With LDA+U, we obtain for a (001)-oriented surface of vanadium difluoride (VF$_{2}$) (P4$_{2}$/mnm) (slab thickness = 6.6 Å) an EA of 2.6 eV.